{"formula": "Zr₃TaC₂Ge₂", "sg": "Cmm2, orthorhombic", "xc": "PBE", "formation energy [eV per atom]": -0.09}
{"formula": "MoTi₂HfSi₈", "sg": "Pm, monoclinic", "xc": "PBEsol", "formation energy [eV per atom]": -0.54}
{"formula": "ZrO2", "sg": "Pca21", "xc": "PBE", "remark": "doubtful: it includes the strain energy of another functional's geometry", "formation energy [eV per atom]": -3.40, "observed": "ZrO2 (monoclinic, P21/c): formation enthalpy = -1080 kJ/mol (298 K)"}
{"formula": "HfTi₂BaO₆", "sg": "P4/mmm, tetragonal", "xc": "r²SCAN", "remark": "doubtful: it includes the strain energy of another functional's geometry", "formation energy [eV per atom]": -2.99}
{"formula": "RbCoZrF7", "sg": "Cmcm", "xc": "PBE+U", "formation energy [eV per atom]": -3.40}
{"formula": "Cd₂AgAu", "sg": "Pmm2, orthorhombic", "xc": "PBEsol", "formation energy [eV per atom]": -0.14}
{"formula": "MoSeTe", "sg": "P3m1, trigonal", "case": "ordered P3m1 structure with 14% unlike-atom pairs", "xc": "PET-OMAD-S (machine-learned potential)", "remark": "doubtful: it includes the strain energy of another functional's geometry", "formation energy [eV per atom]": -0.46}
{"formula": "Sr2ScTaO6", "sg": "Pmm2", "xc": "WC", "formation energy [eV per atom]": -3.46}
{"formula": "PbSiCSn", "sg": "P3m1", "xc": "r²SCAN", "remark": "doubtful: it includes the strain energy of another functional's geometry", "formation energy [eV per atom]": 0.49}
{"formula": "hexagonal boron nitride", "xc": "PET-MAD-S 1.6 (machine-learned potential)", "remark": "doubtful: it includes the strain energy of another functional's geometry", "formation energy [eV per atom]": -1.40, "observed": "formation enthalpy = -254.4 kJ/mol (hexagonal, 298 K)"}
{"formula": "Ni₂Pt₃Ge₂Si₃", "sg": "Cmmm, orthorhombic", "xc": "PBE+D3(BJ)", "formation energy [eV per atom]": -0.31}
{"formula": "NiCuSeTe", "sg": "R3m, rhombohedral", "xc": "PBE", "remark": "doubtful: it includes the strain energy of another functional's geometry", "formation energy [eV per atom]": 0.07}
{"formula": "Pb2TiZrO6", "sg": "P4/mmm", "xc": "AM05", "remark": "doubtful: it includes the strain energy of another functional's geometry", "formation energy [eV per atom]": -2.41}
{"formula": "AlB₂N₂P", "sg": "Imm2, orthorhombic", "xc": "LDA", "remark": "doubtful: it includes the strain energy of another functional's geometry", "formation energy [eV per atom]": -0.84}
{"formula": "TaSi₂CGe₂", "sg": "P3m1, trigonal", "xc": "PBEsol", "remark": "doubtful: it includes the strain energy of another functional's geometry", "formation energy [eV per atom]": 0.22}
{"formula": "AlCoRuTa", "sg": "P4mm, tetragonal", "xc": "PBEsol", "remark": "doubtful: it includes the strain energy of another functional's geometry", "formation energy [eV per atom]": -0.48}